DFT results

FeRuSi2 (Fm-3m), spin-orbit: if heavy
functional: phonons alone in r2SCAN, at 300 K
phonon contribution to the electrical resistivity at 300 K: 6.01 uOhm cm
r2SCAN electron mean free path at 300 K, including any spin-orbit correction: 47.8 nm

LaBe2N2 (P4/mbm), spin-orbit: if heavy
functional: phonons alone in r2SCAN, at 300 K
phonon contribution to the electrical resistivity at 300 K: 51.99 uOhm cm
r2SCAN electron mean free path at 300 K, including any spin-orbit correction: 3.4 nm